r²SCAN+rVV10 gives Sr₆IrZn in C2/m a reflectance (λ = 450 nm) of 52 %, a reflectance (λ = 550 nm) of 56 %, a reflectance (λ = 633 nm) of 60 % and a reflectance (λ = 650 nm) of 61 %. r2SCAN gives Ca₂Y₃Pt₂ in C2/m a reflectance (λ = 450 nm) of 46 %, a reflectance (λ = 550 nm) of 56 %, a reflectance (λ = 633 nm) of 59 % and a reflectance (λ = 650 nm) of 59 %. r2SCAN predicts that Pd₃GaBi₂ in Cmc2₁ has a reflectance (λ = 450 nm) of 56 %, a reflectance (λ = 550 nm) of 59 %, a reflectance (λ = 633 nm) of 64 % and a reflectance (λ = 650 nm) of 64 %. r2SCAN predicts that Hf₃MoB₄ in Pm has a reflectance (λ = 450 nm) of 47 %, a reflectance (λ = 550 nm) of 49 %, a reflectance (λ = 633 nm) of 47 % and a reflectance (λ = 650 nm) of 47 %. r2SCAN gives BaZn₂Ga in Amm2 a reflectance (λ = 450 nm) of 55 %, a reflectance (λ = 550 nm) of 50 %, a reflectance (λ = 633 nm) of 53 % and a reflectance (λ = 650 nm) of 53 %. r2SCAN predicts that La₂Mg₃Cu₂ in C2/m has a reflectance (λ = 450 nm) of 60 %, a reflectance (λ = 550 nm) of 65 %, a reflectance (λ = 633 nm) of 64 % and a reflectance (λ = 650 nm) of 63 %. r2SCAN predicts that Er2Ni2Sn in P4/mbm has a reflectance (λ = 450 nm) of 52 %, a reflectance (λ = 550 nm) of 54 %, a reflectance (λ = 633 nm) of 57 % and a reflectance (λ = 650 nm) of 57 %. r2SCAN predicts that Zr2Se3 in C2/c has a reflectance (λ = 450 nm) of 26 %, a reflectance (λ = 550 nm) of 22 %, a reflectance (λ = 633 nm) of 23 % and a reflectance (λ = 650 nm) of 26 %. r²SCAN+rVV10 gives C₂₄H₁₂Cl₄N₄O₂S₈ in P1̄ a reflectance (λ = 450 nm) of 18 %, a reflectance (λ = 550 nm) of 17 %, a reflectance (λ = 633 nm) of 14 % and a reflectance (λ = 650 nm) of 13 %. r2SCAN gives Sr2CaAg3Sn4 in P-4m2 a reflectance (λ = 450 nm) of 48 %, a reflectance (λ = 550 nm) of 51 %, a reflectance (λ = 633 nm) of 56 % and a reflectance (λ = 650 nm) of 58 %. r2SCAN gives ScPt7P2 in I4/mmm a reflectance (λ = 450 nm) of 56 %, a reflectance (λ = 550 nm) of 56 %, a reflectance (λ = 633 nm) of 55 % and a reflectance (λ = 650 nm) of 54 %. r2SCAN predicts that CaYGa₄ in P6/mmm has a reflectance (λ = 450 nm) of 40 %, a reflectance (λ = 550 nm) of 47 %, a reflectance (λ = 633 nm) of 47 % and a reflectance (λ = 650 nm) of 47 %. r2SCAN gives La₂YCu₂Ga₂ in R3̄m a reflectance (λ = 450 nm) of 52 %, a reflectance (λ = 550 nm) of 62 %, a reflectance (λ = 633 nm) of 64 % and a reflectance (λ = 650 nm) of 64 %. r2SCAN predicts that MgRh₂Zn₆ in C2/m has a reflectance (λ = 450 nm) of 50 %, a reflectance (λ = 550 nm) of 54 %, a reflectance (λ = 633 nm) of 57 % and a reflectance (λ = 650 nm) of 59 %. r2SCAN predicts that Sc3IrIn3Sn2 in P-62m has a reflectance (λ = 450 nm) of 54 %, a reflectance (λ = 550 nm) of 48 %, a reflectance (λ = 633 nm) of 47 % and a reflectance (λ = 650 nm) of 48 %. r2SCAN predicts that Y₂RuIrAl in Imm2 has a reflectance (λ = 450 nm) of 47 %, a reflectance (λ = 550 nm) of 46 %, a reflectance (λ = 633 nm) of 51 % and a reflectance (λ = 650 nm) of 52 %.